OFR2 gives Cu3Ti (Fm-3m) an E_form of -0.07 eV per atom.

DFT (LDA) gives Mg2ZrIn (P4/mmm) an E_form of -0.26 eV per atom.

vdW-DF-cx gives Ru1 Ti4 (I4/m) an E_form of -0.33 eV per atom.

DFT-r2SCAN gives HfZrNbN3 (P-6m2) an E_form of -1.66 eV per atom.

DFT (LDA) predicts that Br4 Li1 Sc1 (P2/m) has an E_form of -1.97 eV per atom.

DFT-HSE06 gives BaEu4Cd (P4/mmm) (remark: doubtful: it relaxed to a cell whose proportions differ from the given one's by over 8%) an E_form of -0.10 eV per atom.

PET-MAD-S 1.6 (machine-learned potential) gives Cd2 Pb2 S3 Se1 (R-3m) an E_form of -0.69 eV per atom.

r²SCAN+rVV10 predicts that Mo4 S3 Se1 Te4 (P3m1) has an E_form of -0.58 eV per atom.

DFT-r2SCAN predicts that HfZrS2Te2 (P3m1) (remark: doubtful: it includes the strain energy of another functional's geometry) has an E_form of -1.40 eV per atom.

DFT (LDA) gives Pb2 Sr1 Te3 (P-3m1) (remark: doubtful: it includes the strain energy of another functional's geometry) an E_form of -0.79 eV per atom.

PET-OMat-S (machine-learned potential) gives As4 Ga5 P1 (Imm2) an E_form of -0.35 eV per atom.

DFT-PBEsol gives Cd1 F6 Tl2 Zn1 (P4/mmm) an E_form of -2.02 eV per atom.

r²SCAN+rVV10 predicts that Mg3 Mn3 Se4 Te2 (P3m1) (remark: not the ground state) has an E_form of -1.02 eV per atom.

DFT-PBEsol gives Ge3 Si4 Sn1 (R3m) an E_form of 0.07 eV per atom.

PET-MAD-S 1.6 (machine-learned potential) gives Ir1 Rb1 S2 (R-3m) an E_form of -0.85 eV per atom.

DFT-r2SCAN gives Ba2 O9 Sr1 W2 (R-3m) an E_form of -2.93 eV per atom.